Simulation summary

Task: estimate the r2SCAN result for Mn₂Si₂Y (space group No. 139).
Answer: net magnetization 0.00 μ_B/atom

Q: What does r2SCAN give for La3Ag3Sb4 (space group I-43d)?
A: The net magnetization is 0.00 μ_B/atom.

Task: estimate the r2SCAN result for Au₂Cd₃ (space group No. 164).
Answer: net magnetization 0.00 μ_B/atom

Task: estimate the r²SCAN+rVV10 result for Ti8ON3 (space group C2/m).
Answer: net magnetization 0.00 μ_B/atom

Task: estimate the r2SCAN result for NSc₄Sn₂ (space group No. 139) (remark: the magnetic order is undecided).
Answer: net magnetization 0.09 μ_B/atom

Q: What does r2SCAN give for C₂Er₂Se (space group No. 15) (remark: 4f moments left out)?
A: The net magnetization is 0.00 μ_B/atom.

Q: What does r2SCAN give for GeLa₂Pd₂ (space group No. 15)?
A: The net magnetization is 0.00 μ_B/atom.

Task: estimate the r2SCAN result for PrMgRh (space group Pnma) (remark: 4f moments left out).
Answer: net magnetization 0.00 μ_B/atom

Q: What does r2SCAN give for CaP (space group P-62m)?
A: The net magnetization is 0.00 μ_B/atom.

Q: What does r2SCAN give for Cu₅Si₃Y (space group No. 63)?
A: The net magnetization is 0.00 μ_B/atom.

Task: estimate the r2SCAN result for V2Cu (space group P21/m).
Answer: net magnetization 0.00 μ_B/atom

Task: estimate the r2SCAN result for Ga₈Pd₁₆TiZr₇ (space group No. 225).
Answer: net magnetization 0.00 μ_B/atom